Calculated properties

formula, symmetry, system, functional, remark, result
C at the Σ9 (221)[1-10] symmetric tilt boundary in face-centred cubic Ir, -, "interstitially segregated, 4.51 solute atoms per square nanometre", r2SCAN + Landauer transport, this method missed its lab check on pure metals' clean boundaries; may not be converged, excess specific resistance relative to the clean boundary 0.116 fΩ m²; areal resistance 0.751 fΩ m²; average electron reflection coefficient 59.5 %; ballistic Landauer conductance per unit area 0.7923 ×10¹⁵ S/m²
the gas-phase dissociation Ga(NEt2)3⁻ → Ga(NEt2)2 + NEt2⁻, -, -, ωB97M-V//ωB97X-D3(BJ), not checked against measurements, dissociation energy at 0 K 2.52 eV
beta-Ga2O3, C2/m, "C on O's site, on the O site with 3 Ga neighbours at a mean 1.87 Å, net spin 0 μB at charge +2 and 1 μB at charge +1, in a metastable form at charge +2", r²SCAN, one charge is never the lowest (negative U); this method missed its lab check, ε(+/2+) − E_v 0.51 eV; E_c − ε(+/2+) 2.51 eV
Ge (Fd-3m) with Al on 1.56% of the Ge sites (6.8×10²⁰ cm⁻³), -, "periodic array of neutral dopants, at the undoped r2SCAN lattice, no spin-orbit coupling, conduction band edge taken at L", HSE06 on r2SCAN geometries, not checked against measurements, ε_v − ε_F for the undoped host with a jellium background at matched hole concentration 0.326 eV